Q: What does r²SCAN give for Ga₅Mn₂Hf (I4/mmm, #139) (ferromagnetic configuration)?
A: The density of states N(E) averaged over approximately EF ± 0.4 eV is 0.348 states/eV per atom, the spin polarization P close to the Fermi level is -15.62 % and the highest spin moment of any atom is 3.299 μB.

Q: What does r2SCAN+D3(BJ)-ATM give for SnAlV₆ (P3, #143)?
A: The density of states N(E) averaged over approximately EF ± 0.4 eV is 1.192 states/eV per atom and the relative energy vs. Pm3̄ ordering is -22.30 meV/atom.

Q: What does r²SCAN give for Nb₃Pb₂CaO₉ (P3̄m1, #164)?
A: The density of states N(E) averaged over approximately EF ± 0.4 eV is 0.343 states/eV per atom.

Q: What does r²SCAN give for SnPtHf₆ (P3, #143)?
A: The density of states N(E) averaged over approximately EF ± 0.4 eV is 0.780 states/eV per atom and the relative energy vs. Pm3̄ ordering is -32.15 meV/atom.

Q: What does TM give for Mo₄TaSe₁₀ (P1, #1)?
A: The density of states N(E) averaged over approximately EF ± 0.4 eV is 0.351 states/eV per atom.

Q: What does r²SCAN give for MgY5Mn3Ni3 (Imm2) (on the lattice of MgSc5Mn3Ni3)?
A: The density of states N(E) averaged over approximately EF ± 0.4 eV is 0.791 states/eV per atom, the spin polarization P close to the Fermi level is -40.28 % and the highest spin moment of any atom is 3.429 μB.

Task: estimate the GGA-PBEsol result for Co4CuSe8 (F-43m) (-1.2% uniaxial strain along [001]).
Answer: density of states N(E) averaged over approximately EF ± 0.4 eV 0.538 states/eV per atom, strain energy per atom 0.486 meV/atom and uniaxial normal stress (compression negative) -0.737 GPa

Task: estimate the optB86b-vdW result for Mo₆C₅ (C2/m, #12) (in the Nb₆C₅ lattice).
Answer: density of states N(E) averaged over approximately EF ± 0.4 eV 0.625 states/eV per atom

Task: estimate the r²SCAN result for ordered NiS₀.₅Se₀.₅ (Cmmm, #65).
Answer: density of states N(E) averaged over approximately EF ± 0.4 eV 0.615 states/eV per atom and relative energy vs. P4̄m2 ordering 29.32 meV/atom

Task: estimate the MS0 result for AlIn₆Sb₆As (R3m, #160) (at 2 GPa).
Answer: density of states N(E) averaged over approximately EF ± 0.4 eV 0.052 states/eV per atom

Q: What does r²SCAN give for Ag₃TeSe₄ (Cmmm, #65) (uniaxially strained by +0.5% along [001]) (remark: doubtful)?
A: The density of states N(E) averaged over approximately EF ± 0.4 eV is 0.442 states/eV per atom.

Task: estimate the WC result for Al₈Ru₂Ni₃Rh₃ (P4/mmm, #123).
Answer: density of states N(E) averaged over approximately EF ± 0.4 eV 0.352 states/eV per atom

Q: What does rVV10 give for C6H3I2NTe3 (P-1)?
A: The density of states N(E) averaged over approximately EF ± 0.4 eV is 0.137 states/eV per atom.

Task: estimate the rMS-RPBEl result for Al₅Fe (P6̄2m, #189) (ferromagnetic configuration).
Answer: density of states N(E) averaged over approximately EF ± 0.4 eV 0.401 states/eV per atom, spin polarization P close to the Fermi level 31.17 % and highest spin moment of any atom 0.713 μB

Task: estimate the rMS-RPBEl result for Nb₃TiSe₈ (P3̄m1, #164).
Answer: density of states N(E) averaged over approximately EF ± 0.4 eV 0.522 states/eV per atom

Task: estimate the rMS-RPBEl result for Ag7AuCd2Sb (Cm).
Answer: density of states N(E) averaged over approximately EF ± 0.4 eV 0.267 states/eV per atom

Task: estimate the DFT-LDA result for Al₃Co₆MoTa₂ (P4/mmm, #123).
Answer: density of states N(E) averaged over approximately EF ± 0.4 eV 0.693 states/eV per atom

Q: What does SG4 give for Hf2AlO5 (Cmcm)?
A: The density of states N(E) averaged over approximately EF ± 0.4 eV is 0.188 states/eV per atom.

Task: estimate the GGA-PBEsol result for Ga₃Ni₁₂Ir (P4/mmm, #123).
Answer: density of states N(E) averaged over approximately EF ± 0.4 eV 1.126 states/eV per atom, spin polarization P close to the Fermi level -15.18 % and highest spin moment of any atom 0.530 μB

Q: What does r2SCAN+D3(BJ) give for Hf2Zr3Se4Te6 (Cm) (-4.5% uniaxial strain along [100])?
A: The density of states N(E) averaged over approximately EF ± 0.4 eV is 0.208 states/eV per atom, the strain energy per atom is 10.46 meV/atom and the uniaxial normal stress (compression negative) is -2.668 GPa.

Q: What does r2SCAN+D3(BJ) give for BiSb₃S₃ (R3̄m, #166) (ε_biax = -1% in the (0001) plane)?
A: The density of states N(E) averaged over approximately EF ± 0.4 eV is 0.085 states/eV per atom, the strain energy per atom is 1.530 meV/atom and the mean in-plane normal stress in the tension-positive convention is -0.928 GPa.

Q: What does vdW-DF2 give for Zr₆CN₅ (C2/m, #12) (+2% uniaxial deformation along [010], cell otherwise fixed)?
A: The density of states N(E) averaged over approximately EF ± 0.4 eV is 0.325 states/eV per atom, the strain energy per atom is 6.085 meV/atom and the uniaxial normal stress (compression negative) is 7.188 GPa.

Q: What does r2SCAN+SOC give for PbSi₇C₃Ge₅ (R3m, #160)?
A: The density of states N(E) averaged over approximately EF ± 0.4 eV is 0.086 states/eV per atom.

Q: What does r²SCAN give for Pd₉CoMn₂ (P4/mmm, #123)?
A: The density of states N(E) averaged over approximately EF ± 0.4 eV is 0.725 states/eV per atom, the spin polarization P close to the Fermi level is -39.76 % and the highest spin moment of any atom is 4.192 μB.